First-principles data

gallium zinc oxide (amorphous, 2 Ga per 1 Zn), Ga atom (neighbours O at 1.81, 1.82, 1.84 and 1.86 Å; nearest metal Ga at 3.12 Å), defect-free, melt-quenched sample 8 | DFT (r2SCAN) (remark: not checked against measurements; a learned potential made the glass) | initial-state Ga 1s binding-energy shift (relative to its element's mean in the defect-free film): -0.03 eV
a-InGaZnO (In:Ga:Zn = 1:2:1), Ga atom (neighbours O at 1.83, 1.84 and 1.84 Å; H at 1.60 Å; nearest metal Zn at 2.93 Å; 1.6 Å from the defect) at an O vacancy holding two H (charge 0; as two H on metals; the missing O was bonded to 2 Ga and 1 Zn; nearest metals Zn at 1.7 Å, Ga at 1.9 Å, Ga at 2.1 Å, Ga at 3.1 Å and Zn at 3.3 Å) | DFT (r2SCAN) (remark: not checked against measurements; a learned potential made the glass; with the core hole its sign may differ) | initial-state Ga 1s binding-energy shift (relative to its element's mean in the defect-free film): 0.43 eV | initial-state Ga 1s binding-energy shift (relative to the same atom without the defect): 0.53 eV
a-InGaZnO (In:Ga:Zn = 1:4:1), Ga atom (neighbours O at 1.81, 1.85, 1.90 and 2.02 Å; nearest metal Ga at 3.15 Å; 1.64 Å from the defect) at an O vacancy (charge +2; the missing O was bonded to 3 Ga; nearest metals Ga at 1.6 Å, Ga at 2.3 Å, Ga at 3.0 Å, Ga at 3.2 Å and Ga at 3.3 Å) | DFT (r2SCAN) (remark: not checked against measurements; a learned potential made the glass; includes a lasting rearrangement of the glass; without the cell's charged background, about 0.2 eV higher per unit of positive charge; with the core hole its sign may differ) | initial-state Ga 1s binding-energy shift (relative to its element's mean in the defect-free film): 0.42 eV | initial-state Ga 1s binding-energy shift (relative to the same atom without the defect): 0.36 eV
gallium zinc oxide (amorphous, 1 Ga per 1 Zn), Ga atom (bonded to 4 O; 3.06 Å from the defect) at interstitial H (charge -1; as H on metal; nearest metals Zn at 1.7 Å, Zn at 1.8 Å, Ga at 3.0 Å, Ga at 3.1 Å and Ga at 3.1 Å) | DFT (r2SCAN) (remark: not checked against measurements; a learned potential made the glass; usually not the lowest form at this charge; without the cell's charged background, about 0.2 eV higher per unit of positive charge; with the core hole its sign may differ) | initial-state Ga 1s binding-energy shift (relative to its element's mean in the defect-free film): 0.14 eV | initial-state Ga 1s binding-energy shift (relative to the same atom without the defect): -0.08 eV
a-InGaZnO (In:Ga:Zn = 2:3:1), Ga atom (bonded to 4 O; 3.62 Å from the defect) at an O vacancy (charge 0; the missing O was bonded to 2 In, 1 Ga and 1 Zn; nearest metals Zn at 1.6 Å, Ga at 1.7 Å, In at 2.4 Å, In at 2.6 Å and In at 3.5 Å) | DFT (r2SCAN) (remark: not checked against measurements; a learned potential made the glass; with the core hole its sign may differ) | initial-state Ga 1s binding-energy shift (relative to its element's mean in the defect-free film): -0.32 eV | initial-state Ga 1s binding-energy shift (relative to the same atom without the defect): -0.05 eV
amorphous Ga2O3 (a-Ga2O3), Ga atom (bonded to 6 O; 3.05 Å from the defect) at an O vacancy holding one H (charge +1; as H on metal; the missing O was bonded to 3 Ga; nearest metals Ga at 1.9 Å, Ga at 2.1 Å, Ga at 2.1 Å, Ga at 3.0 Å and Ga at 3.2 Å) | DFT (r2SCAN) (remark: not checked against measurements; a learned potential made the glass; without the cell's charged background, about 0.2 eV higher per unit of positive charge; with the core hole its sign may differ) | initial-state Ga 1s binding-energy shift (relative to its element's mean in the defect-free film): -0.22 eV | initial-state Ga 1s binding-energy shift (relative to the same atom without the defect): 0.10 eV
amorphous In-Ga oxide (In:Ga = 1:2), Ga atom (bonded to 5 O; 3.41 Å from the defect) at interstitial H (charge -1; as H on metal; nearest metals Ga at 1.7 Å, In at 1.9 Å, In at 2.4 Å, Ga at 2.9 Å and Ga at 3.4 Å) | DFT (r2SCAN) (remark: not checked against measurements; a learned potential made the glass; usually not the lowest form at this charge; without the cell's charged background, about 0.2 eV higher per unit of positive charge; with the core hole its sign may differ) | initial-state Ga 1s binding-energy shift (relative to its element's mean in the defect-free film): -0.38 eV | initial-state Ga 1s binding-energy shift (relative to the same atom without the defect): -0.05 eV
a-InGaZnO (In:Ga:Zn = 1:3:6), Ga atom (bonded to 5 O; to 4 O without the defect; 3.28 Å from the defect) at an O vacancy (charge 0; the missing O was bonded to 1 Ga and 3 Zn; nearest metals Zn at 1.7 Å, Zn at 1.7 Å, Zn at 1.9 Å, Ga at 2.1 Å and Ga at 3.3 Å) | DFT (r2SCAN) (remark: not checked against measurements; a learned potential made the glass; with the core hole its sign may differ) | initial-state Ga 1s binding-energy shift (relative to its element's mean in the defect-free film): 0.22 eV | initial-state Ga 1s binding-energy shift (relative to the same atom without the defect): 0.14 eV
a-InGaZnO (In:Ga:Zn = 3:2:1), Ga atom (bonded to 4 O; 3.01 Å from the defect) at an O vacancy (charge 0; the missing O was bonded to 3 In; nearest metals In at 1.7 Å, In at 2.0 Å, In at 2.3 Å, Ga at 3.0 Å and Ga at 3.5 Å) | DFT (r2SCAN) (remark: not checked against measurements; a learned potential made the glass; with the core hole its sign may differ) | initial-state Ga 1s binding-energy shift (relative to its element's mean in the defect-free film): -0.35 eV | initial-state Ga 1s binding-energy shift (relative to the same atom without the defect): 0.10 eV
a-InGaZnO (In:Ga:Zn = 2:1:1), Ga atom (bonded to 4 O; 3.81 Å from the defect) at interstitial H (charge -1; as a hydroxyl; nearest metals Ga at 2.2 Å, Zn at 2.3 Å, In at 2.4 Å, In at 3.0 Å and In at 3.0 Å) | DFT (r2SCAN) (remark: not checked against measurements; a learned potential made the glass; it may ionize in a larger cell; metals trap two of the electrons, and in HSE06 such forms are almost never as stable as charge +1; without the cell's charged background, about 0.2 eV higher per unit of positive charge; with the core hole its sign may differ) | initial-state Ga 1s binding-energy shift (relative to its element's mean in the defect-free film): -0.03 eV | initial-state Ga 1s binding-energy shift (relative to the same atom without the defect): -0.08 eV